Computed values

According to PBEsol, calcium-doped ZrO₂, antipolar orthorhombic phase (Pbca), 3.12% of cation sites doped, 1.56% of oxygen sites vacant as compensation (clamped to the polar phase's (111) plane at +3% biaxial strain, in its own lowest orientation, one quasi-random Zr31CaO63 cell) (remark: not checked against measurements) has a short lattice constant of the pseudocubic cell of 5.110 angstrom, a pseudocubic lattice parameter bpc, with apc ≤ bpc ≤ cpc of 5.143 angstrom and a longest edge of the pseudocubic cell of 5.321 angstrom.
At the PBEsol level, erbium-doped tetragonal HfO₂ (space group P42/nmc) with Er on 6.25% of its cation sites and compensating vacancies on 1.56% of its O sites (clamped to the polar phase's (111) plane at -2% biaxial strain, in its own lowest orientation, one quasi-random Hf30Er2O63 cell) (remark: not checked against measurements; the tetragonal cell is distorted, and is tetragonal only on average) shows a short lattice constant of the pseudocubic cell of 5.068 angstrom, a pseudocubic lattice parameter bpc, with apc ≤ bpc ≤ cpc of 5.086 angstrom and a longest edge of the pseudocubic cell of 5.204 angstrom.
At the r²SCAN level, monoclinic (P21/c) ZrO₂ with Al on 12.5% and Ti on 6.25% of cation sites and compensating vacancies on 3.12% of O sites (stress-free, one quasi-random Zr26Al4Ti2O62 cell) (remark: not checked against measurements) shows a short lattice constant of the pseudocubic cell of 5.116 angstrom, a pseudocubic lattice parameter bpc, with apc ≤ bpc ≤ cpc of 5.141 angstrom and a longest edge of the pseudocubic cell of 5.321 angstrom.
According to r2SCAN+rVV10, barium-doped tetragonal ZrO₂ (space group P42/nmc) with Ba on 3.12% of its cation sites and compensating vacancies on 1.56% of its O sites (clamped to the polar phase's (001) plane at -1% biaxial strain, in its own lowest orientation, one quasi-random Zr31BaO63 cell) (remark: not checked against measurements) has a short lattice constant of the pseudocubic cell of 5.012 angstrom, a pseudocubic lattice parameter bpc, with apc ≤ bpc ≤ cpc of 5.133 angstrom and a longest edge of the pseudocubic cell of 5.238 angstrom.
According to r²SCAN, Mg-doped m-Hf₀.₅Zr₀.₅O₂ (P21/c), 3.12 cat% Mg, with 1.56% compensating O vacancies (clamped to the polar phase's (111) plane at 0% biaxial strain, in its own lowest orientation, one quasi-random Zr16Hf15MgO63 cell) (remark: not checked against measurements; the monoclinic phase is strongly distorted) has a short lattice constant of the pseudocubic cell of 5.082 angstrom, a pseudocubic lattice parameter bpc, with apc ≤ bpc ≤ cpc of 5.188 angstrom and a longest edge of the pseudocubic cell of 5.408 angstrom.
According to r²SCAN, calcium-doped Hf₀.₅Zr₀.₅O₂, antipolar orthorhombic phase (Pbca), 3.12% of cation sites doped, 1.56% of oxygen sites vacant as compensation (clamped to the polar phase's (111) plane at +1% biaxial strain, in its own lowest orientation, one quasi-random Zr16Hf15CaO63 cell) (remark: not checked against measurements) has a short lattice constant of the pseudocubic cell of 5.066 angstrom, a pseudocubic lattice parameter bpc, with apc ≤ bpc ≤ cpc of 5.119 angstrom and a longest edge of the pseudocubic cell of 5.286 angstrom.
According to r²SCAN, Ba-doped orthorhombic Pbcn HfO₂ with 3.12% of cation sites doped and charge-compensating O vacancies on 1.56% of O sites (clamped to the polar phase's (001) plane at -3% biaxial strain, in its own lowest orientation, one quasi-random Hf31BaO63 cell) (remark: not checked against measurements) has a short lattice constant of the pseudocubic cell of 4.882 angstrom, a pseudocubic lattice parameter bpc, with apc ≤ bpc ≤ cpc of 5.111 angstrom and a longest edge of the pseudocubic cell of 5.822 angstrom.
At the PBEsol level, Er-doped m-ZrO₂ (P21/c), 18.8 cat% Er, with 4.69% compensating O vacancies (stress-free, one quasi-random Zr26Er6O61 cell) (remark: not checked against measurements) shows a short lattice constant of the pseudocubic cell of 5.195 angstrom, a pseudocubic lattice parameter bpc, with apc ≤ bpc ≤ cpc of 5.222 angstrom and a longest edge of the pseudocubic cell of 5.332 angstrom.